{"formula": "ReIrB4", "sg": "P-6m2", "xc": "time-dependent LDA", "main EELS peak energy (TDDFT) [eV]": 28.0}